First-principles data

DD-RSH-CAM gives FeLa2NaO6 (#148) a calculated highest occupied to lowest unoccupied eigenvalue gap of 1.711 eV and a largest on-site spin moment of 3.644 Bohr magnetons.